formula; space group; system; theory; remark; defect formation enthalpy ΔHf [eV]
TiMo₃Se₂Te₆; P3m1; V_Se (q = 0) defect (next to 3 Ti), 36-atom host supercell, chemical potentials taken from the elemental phases; rev-vdW-DF2; doubtful: a reported test of magnetic order or of stability may not show what is said of it; 1.15